Calculated properties

1. (110) face of InP with no adsorbed species, recoil ejection of In from the surface, In atom 0.64 Å below the topmost atom, with 3 In-P bonds to the surface, 6.812 eV recoil along the outward surface normal, 1.47 nm² cell, 0 K, single trajectory: r2SCAN molecular dynamics perpendicular kinetic energy E_⊥ of In at 16.02 fs 6.22 eV, perpendicular kinetic energy E_⊥ of In at 33.39 fs 5.07 eV, perpendicular kinetic energy E_⊥ of In at 49.52 fs 4.01 eV, perpendicular kinetic energy E_⊥ of In at 71 fs 3.46 eV, perpendicular kinetic energy E_⊥ of In at 93.94 fs 3.07 eV, perpendicular kinetic energy E_⊥ of In at 114.25 fs 2.69 eV